DFT results

[optB86b-vdW] PdBrF [P2/c]: total magnetic moment per atom = 0.00 Bohr magnetons per atom
[r²SCAN] intermetallic Zr2Au2In [P4/mbm]: total magnetic moment per atom = 0.00 Bohr magnetons per atom